Simulation summary

1. Sc2MoTc3 in #194: DFT (r2SCAN) shear elastic modulus 46 GPa, Young's modulus 127 GPa
2. Ti3SnO7 in #2: DFT (r2SCAN) shear elastic modulus 72 GPa, Young's modulus 184 GPa
3. AuO in P21/c: DFT (r2SCAN) shear elastic modulus 28 GPa, Young's modulus 76 GPa
4. beryllium carbonate in #91: DFT (r2SCAN) shear elastic modulus 30 GPa, Young's modulus 79 GPa